Computed values

formula & system & method & remark & result \\
\hline
gaseous W(C2Me2)(CO)4 & name: (2-butyne)tetracarbonyltungsten & r²SCAN-D4//ωB97X-D3(BJ) & not checked against measurements & IP_vert 7.61 eV; adiabatic ionization energy (AIE) 7.50 eV; electron affinity (vertical) 0.66 eV; EA_ad 1.13 eV; first VDE of the corresponding monoanion 2.05 eV \\
a-InGaZnO$_4$ (low density, 5.24 g/cc) & interstitial H (charge +1) & r²SCAN & not checked against measurements; a learned potential made the glass; without the cell's charged background, about 0.2 eV higher per unit of positive charge; with the core hole its sign may differ; some sites aren't minima in HSE06; some sites include a lasting rearrangement of the glass & initial-state O 1s binding energy shift (averaged over non-hydroxyl O within 4 Å of the defect, relative to the same atoms in the defect-free structure, mean of 31 sites) 0.13 eV; initial-state O 1s core-electron binding energy shift (ΔCEBE) from the same atoms in the defect-free host, averaged over non-hydroxyl O within 4 Å of the defect, minimum of 31 sites sampled -0.05 eV; initial-state O 1s core-level shift (CLS) in binding energy, averaged over non-OH O within a 4 Å radius of the defect versus the same atoms in the pristine host, highest among 31 defect sites 0.23 eV \\